Measurements on BaSi (Cmcm) find a density of 4.433 g/cm³ (X-ray). Within r²SCAN, orthorhombic BaSi (barium monosilicide) (space group Cmcm, #63) is found to have a density of 4.35 g/cm³, an energy above competing phases of -30 meV/atom, a cohesive energy of 3.88 eV/atom and a states at Fermi level of 0.24 per eV per atom.

Within r²SCAN, orthorhombic Si₅Sr₂ (space group Amm2, #38) is found to have a density of 3.34 g/cm³, an energy above competing phases of 172 meV/atom, a cohesive energy of 4.04 eV/atom and a states at Fermi level of 0.40 per eV per atom.

Within r²SCAN, cubic rubidium lead trichloride is found to have a density of 3.67 g/cm³, an energy above competing phases of 57 meV/atom and a cohesive energy of 3.19 eV/atom.

tetragonal AcNi₂Sn₂ (space group I4/mmm, #139) was studied in r²SCAN, where its density equals 8.84 g/cm³, its energy above competing phases equals 31 meV/atom, its cohesive energy equals 4.38 eV/atom and its states at Fermi level equals 0.78 per eV per atom.

Within r²SCAN, Fe7GaN2 (space group Fm-3m) is found to have a density of 7.42 g/cm³, an energy above competing phases of 122 meV/atom, a cohesive energy of 4.57 eV/atom and a states at Fermi level of 0.62 per eV per atom.

Within r2SCAN+U, rhombohedral F₃NaV (space group R-3, #148) is found to have a density of 3.37 g/cm³ and an energy above competing phases of 24 meV/atom.

In the lab, Cs2LiYBr6 (elpasolite, Fm-3m) shows a density of 4.15 g/cm³ (single crystal, Ce-doped). Within r2SCAN+rVV10, cubic Cs₂LiYBr₆ (CLYB) (space group Fm-3m, #225) is found to have a density of 4.24 g/cm³, an energy above competing phases of -16 meV/atom and a cohesive energy of 3.74 eV/atom.

orthorhombic Ca₂PbS₃ (space group Immm, #71) was studied in r²SCAN, where its density equals 4.34 g/cm³ and its cohesive energy equals 4.49 eV/atom.

Experimentally, CsMnCl3 (CsMnCl3 I (rhombohedral, 9-layer), R-3m) has a density of 3.48 g/cm³ (immersion). Within r2SCAN+U, hexagonal CsMnCl₃ (cesium manganese chloride) (space group P6₃/mmc, #194) is found to have a density of 3.35 g/cm³.

tetragonal As₃Cu₃K₂O₁₂ (space group I-4, #82) was studied in r²SCAN, where its density equals 3.74 g/cm³, its energy above competing phases equals 77 meV/atom, its cohesive energy equals 4.04 eV/atom and its states at Fermi level equals 0.52 per eV per atom.

Experimentally, K2PtCl4 (P4/mmm) has a density of 3.38 g/cm³. tetragonal K₂PtCl₄ (potassium tetrachloroplatinate(II)) (space group P4/mmm, #123) was studied in r2SCAN+rVV10, where its density equals 3.52 g/cm³ and its cohesive energy equals 3.50 eV/atom.

Within r2SCAN+U, cubic CoF₄ (cobalt tetrafluoride) (space group I-43m, #217) is found to have a density of 2.86 g/cm³ and an energy above competing phases of 72 meV/atom.

K4Os2TaNbO12 (space group I41/amd) was studied in HSE06+D3, where its density equals 6.97 g/cm³.

orthorhombic O₄PRu (space group Cmcm, #63) was studied in r²SCAN, where its density equals 4.96 g/cm³, its energy above competing phases equals 35 meV/atom and its cohesive energy equals 5.23 eV/atom.

Within r²SCAN, orthorhombic AsCoFeMn (space group Cmcm, #63) is found to have a density of 7.49 g/cm³, a cohesive energy of 4.07 eV/atom and a states at Fermi level of 0.433 per eV per atom.

As measured, MnAs (P63/mmc) has a density of 6.2 g/cm³ (hexagonal, X-ray diffraction). Within r²SCAN, alpha-MnAs (space group P63/mmc) is found to have a density of 6.20 g/cm³, an energy above competing phases of -72 meV/atom, a cohesive energy of 3.50 eV/atom and a states at Fermi level of 0.40 per eV per atom.

rhombohedral AuNa₃S₂ (space group R-3c, #167) was studied in r²SCAN, where its density equals 3.95 g/cm³, its energy above competing phases equals -20 meV/atom and its cohesive energy equals 3.16 eV/atom.

Within r2SCAN+rVV10, tetragonal MoNb₄Pt₂Ta (space group P-4m2, #115) is found to have a density of 12.81 g/cm³, a cohesive energy of 7.13 eV/atom and a states at Fermi level of 1.08 per eV per atom.